First-principles data

Crystal; Symmetry; Theory; Result
orthorhombic Al3CoCuNi; Amm2, #38; r2SCAN meta-GGA; "lattice constant a 2.846 Å; unit-cell edge length b 4.083 Å; cell length c 12.31 Å; crystal density 6.087 g/cc; average nearest-neighbor distance 2.464 Å; minimum first-shell distance around Ni 2.456 Å"
orthorhombic B2HfV; Pmn21, #31; r2SCAN meta-GGA; average volume per atom 11.0 A^3/atom